ZrTa₂C₃ [Immm, No. 71]
functional: r2SCAN
red-green coordinate a* minus yellow-blue coordinate b*: 3.9

TbSb [Fm-3m]
functional: r2SCAN
red-green coordinate a* minus yellow-blue coordinate b*: -0.1

Sc₃TiNi₄ [P4/mmm, No. 123]
functional: r2SCAN
red-green coordinate a* minus yellow-blue coordinate b*: 9.4